| crystal | symmetry | system | functional | remark | result |
|---|---|---|---|---|---|
| monoclinic VCu<sub>3</sub>Ba<sub>2</sub>S<sub>6</sub> | C2/c | (100) facet, Ba-terminated, with 3 S beneath, from the bulk band edges | r²SCAN | - | electron affinity 3.48 eV |
| monoclinic Nd(IO<sub>3</sub>)<sub>3</sub> (neodymium(III) iodate) | P2<sub>1</sub>/c | neodymium-site vacancy | r²SCAN with HSE06 band edges | further charges may be stable | ZPL (e⁻ capture at q = +1) 2.75 eV; reorganisation energy λ for electron capture by a centre of charge +1 1.30 eV; average phonon energy for electron capture in charge state +1 61 meV; classical barrier for nonradiative electron capture in the +1 charge state 0.41 eV; E<sub>em</sub> (radiative e⁻ capture, initial charge +1) 1.46 eV; 300 K emission peak width (FWHM) for capture of a CBM electron by the +1 charge state 0.73 eV |
| MgZn7O8 | P3m1 | O vacancy, site 1b at 1/3 2/3 0.88 | r²SCAN with HSE06 band edges | further charges may be stable | ZPL (e⁻ capture at q = +1) 1.44 eV; reorganisation energy λ for electron capture by a centre of charge +1 1.06 eV; average phonon energy for electron capture in charge state +1 24 meV; Huang–Rhys factor S (lower bound, electron capture, q = +1) 43.7; classical barrier for nonradiative electron capture in the +1 charge state 0.03 eV |
| m-Nb<sub>12</sub>O<sub>29</sub> | - | (20-1) facet, terminated by O (out of NbO), with Nb (out of NbO<sub>2</sub>), 2 O (out of NbO<sub>2</sub>), Nb (out of NbO) and 2 O beneath | r²SCAN | - | vacuum work function 3.50 eV |
| triclinic Ta<sub>3</sub>Bi<sub>7</sub>O<sub>18</sub> | P1 | oxygen-site vacancy, site 1a at 0.32 0.47 0.93 | r²SCAN with HSE06 band edges | further charges may be stable | spectral width of the emission at T = 300 K (h⁺ capture, initial q = 0) 0.49 eV |
| C9H10CeNO12 | P-1 | (100) surface, ending in H over O (out of HO), H (out of HO) and 2 O, from the bulk band edges | r²SCAN+rVV10 | - | valence band maximum below the vacuum level 4.20 eV |
| magnesium metagermanate ilmenite | - | (01-12) facet, O-terminated, with O and Mg beneath | r²SCAN | - | perpendicular relaxation of the outermost oxygen atoms away from the slab's central plane -0.01 Å |
| hexagonal Ta<sub>2</sub>Sr<sub>4</sub>O<sub>9</sub> | P6<sub>3</sub>/m | interstitial strontium | r²SCAN with HSE06 band edges | further charges may be stable | spectral width of the emission at T = 300 K (h⁺ capture, initial q = +1) 0.68 eV |
| orthorhombic ordered Sn<sub>0.75</sub>Ge<sub>0.25</sub>O<sub>2</sub> | Immm | substitutional aluminum impurity at the tin site, site 4f at 0.25 0.5 0, in the growth that favours it most | r²SCAN with HSE06 band edges | - | E<sub>f</sub>(q = +1, E<sub>F</sub> = E<sub>VBM</sub>) 1.36 eV; E<sub>f</sub>(q = 0, E<sub>F</sub> = E<sub>VBM</sub>) 1.73 eV; E<sub>f</sub>(q = -1, E<sub>F</sub> = E<sub>VBM</sub>) 2.74 eV |
| orthorhombic VBiCaO<sub>5</sub> | Pbca | (011) facet, O-terminated, with CaV beneath, from the bulk band edges | r²SCAN | - | valence band maximum below the vacuum level 6.34 eV |
| antipolar orthorhombic zirconium(IV) oxide | - | substitutional chromium impurity at the zirconium site | HSE06 | - | (2-/-) thermodynamic transition level above the valence band edge 4.23 eV; (2-/-) thermodynamic transition level below the conduction band edge 1.15 eV |
| tetragonal NbLaNaKO<sub>5</sub> | P4/nmm | sodium-on-potassium antisite defect, in the growth that favours it most | r²SCAN with HSE06 band edges | further charges may be stable | E<sub>f</sub>(q = 0, E<sub>F</sub> = E<sub>VBM</sub>) 0.39 eV |